When interstitial N at the C core of the 90° Shockley partial in SiC (F-43m) (Burgers vector 1/6⟨112⟩, line along ⟨110⟩, glide plane (111), core structure: glide set, with the double-period reconstruction, one defect per 12.3 Å of line) is calculated with HSE06 on r2SCAN geometries (remark: the same calculation in r2SCAN missed its lab check in Si), the binding energy to the dislocation (positive if they attract, Fermi level 0.55 eV above the valence band) is 3.61 eV and the binding energy to the dislocation (positive if they attract, Fermi level 2.23 eV above the valence band) is 4.38 eV.
We ran r²SCAN on interstitial Mn at the Frank partial of interstitial type in Si (Fd-3m) (Burgers vector 1/3⟨111⟩, line along ⟨110⟩, fault plane (111), core structure: 5/7 ring, with every atom fourfold, one defect per 15.4 Å of line) (remark: this method missed its lab check) and found that its binding energy to the dislocation (positive if they attract, Fermi level 0.16 eV above the valence band) is 0.68 eV and its binding energy to the dislocation (positive if they attract, Fermi level 0.42 eV above the valence band) is 0.83 eV.
When Fe on Ga's site at the perfect basal screw dislocation in GaN (P6₃mc) (Burgers vector 1/3⟨11-20⟩, line along ⟨11-20⟩, core structure: shuffle set, in the middle of a six-membered ring, one defect per 12.7 Å of line) is calculated with r²SCAN (remark: this method missed its lab check in Si), the binding energy to the dislocation (positive if they attract, charge 0) is 0.44 eV and the binding energy to the dislocation (positive if they attract, charge +1) is 0.80 eV.
We ran HSE06 on r2SCAN geometries on Sn on Ga's site at the As core of the Frank partial of vacancy type in GaAs (F-43m) (Burgers vector 1/3⟨111⟩, line along ⟨110⟩, fault plane (111), lowest core structure found, one defect per 16.0 Å of line) (remark: the same calculation in r2SCAN missed its lab check in Si; includes the potential of a charged line, which depends on the cell) and found that its binding energy to the dislocation (positive if they attract, charge +1) is 0.38 eV.
When interstitial Ag at the 90° Shockley partial in Ge (Fd-3m) (Burgers vector 1/6⟨112⟩, line along ⟨110⟩, glide plane (111), core structure: glide set, with the double-period reconstruction, one defect per 16.1 Å of line) is calculated with HSE06 on r2SCAN geometries (remark: the same calculation in r2SCAN missed its lab check in Si; an electronic state is unsure), the binding energy to the dislocation (positive if they attract, charge +1) is 0.91 eV.
When Si on In's site at the perfect screw dislocation in InP (F-43m) (Burgers vector 1/2⟨110⟩, line along ⟨110⟩, core structure: glide set, reconstructed with a double period, one defect per 16.7 Å of line) is calculated with HSE06 on r2SCAN geometries (remark: the same calculation in r2SCAN missed its lab check in Si), the binding energy to the dislocation (positive if they attract, charge +1) is 0.23 eV.